According to RPBE//rev-vdW-DF2, the reaction SiCl4* → SiCl3* + Cl* on Ru/Si-terminated CsCl-type RuSi(110) precovered with 12.3 O per nm² (0.97 nm² cell) (remark: the surface itself rearranges; the layer rearranges into a lower form than its reference; an adsorbed state may be short-lived; the layer has a lower arrangement that the search missed; counts from the reactant's rearranged layer; the search may have missed a lower arrangement of the layer; may include a further rebuilding of the surface; only an estimate, as no saddle converged; DFT didn't follow the whole path; the reactant is unbound in this method, so this means little) has a transition-state energy relative to the adsorbed reactant of 2.36 eV. According to RPBE//rev-vdW-DF2, adsorbed SiH$_3$SiH$_2$SiH$_2$ splitting into adsorbed SiH$_2$SiH$_2$ and SiH$_3$ on tetragonal MoSi$_2$(110) with Mo/Si termination (remark: a bond is so stretched that an adsorbate may be little more than its pieces) has a transition-state energy relative to the adsorbed reactant of 0.40 eV. At the rev-vdW-DF2 level, the reaction Ir(CH2CHCHCH2)(Cp)* → Ir(CH2CHCCH2)(Cp)* + H* on Ir(211) precovered with 7.7 NH per nm² (1.82 nm² surface supercell) (remark: this method missed its lab check on clean surfaces' barriers; the barrier may be too high, as the path starts above the reactants' lowest state) shows a transition-state energy relative to the adsorbed reactant of 1.03 eV. At the r2SCAN+rVV10//rev-vdW-DF2 level, the reaction Co(acac)2* → Co(CH3C(O)CHC(CH2)O)(acac)* + H* on Si-terminated CoSi2(111) precovered with 4.0 CH3 per nm² (1.49 nm² cell, acac: acetylacetonate) (remark: the same calculation in rev-vdW-DF2 missed its lab check on clean surfaces' barriers; the surface itself rearranges; may be bound too weakly, as this method favours another spin) shows a transition-state energy relative to the adsorbed reactant of 0.60 eV and an apparent activation energy relative to the gas-phase reactant of -1.28 eV. At the optB88-vdW//rev-vdW-DF2 level, the surface step Rh(acac)(CO)$_2$* → Rh(acac)(CO)* + CO* on Al-precovered Rh(111) (11.4 Al/nm²) (1.57 nm² cell, acac: acetylacetonate) (remark: the same calculation in rev-vdW-DF2 missed its lab check on clean surfaces' barriers; the surface itself rearranges; a bond is so stretched that an adsorbate may be little more than its pieces; it may split as it lands; the layer has a lower arrangement that the search missed; the search may have missed a lower arrangement of the layer) shows a transition-state energy relative to the adsorbed reactant of 0.72 eV. At the optB88-vdW//rev-vdW-DF2 level, the reaction MoO2(acac)2* → MoO2(CH3C(O)CC(CH3)O)(acac)* + H* on Mo(110) precovered with 1.7 acac per nm² (1.75 nm² cell, acac: acetylacetonate) (remark: the same calculation in rev-vdW-DF2 missed its lab check on clean surfaces' barriers; the barrier may be too high, as the path starts above the reactants' lowest state; the layer rearranges into a higher form than its reference, and a lower one may exist; the search may have missed a lower arrangement of the layer) shows a transition-state energy relative to the adsorbed reactant of 1.13 eV, an apparent activation energy relative to the gas-phase reactant of -4.43 eV and a ΔE$_a$,app (covered − clean), with gas-phase reference states of 0.84 eV. At the r2SCAN+rVV10//rev-vdW-DF2 level, SiH$_3$Cl* dissociation to SiH$_3$* and Cl* on the Co/Si-terminated CoSi(100) surface at a preadsorbed CO coverage of 3.4 nm⁻² (1.17 nm² surface supercell) (remark: the same calculation in rev-vdW-DF2 missed its lab check on clean surfaces' barriers; it may split as it lands; the barrier may be too high, as the path starts above the reactants' lowest state; the slab's lower magnetic state isn't used) shows a transition-state energy relative to the adsorbed reactant of 0.46 eV. At the RPBE//rev-vdW-DF2 level, AlCl2F(ads) → AlClF(ads) + Cl(ads) on Al-terminated Ni2Al3(10-11) shows a transition-state energy relative to the adsorbed reactant of 0.45 eV and an apparent activation energy relative to the gas-phase reactant of -1.47 eV.